Simulation summary

r2SCAN on HSE06 geometries gives the S_C–Ti_Si pair in 4H-carborundum (P6_3mc) (4H polytype, charge 0, spin 1, on the quasi-cubic site of C and the quasi-cubic site of Si, about C3v symmetry, nucleus: Si with 3 C at 1.84 to 1.86 Å and 1 S at 2.16 Å, 3.73 Å from the atom with the most spin, mean of 3 alike) (remark: the isotropic part lacks core polarization) an isotropic ²⁹Si hyperfine coupling a of -27.7 MHz and an axial ²⁹Si hyperfine coupling b (A∥ = a + 2b) of -1.91 MHz.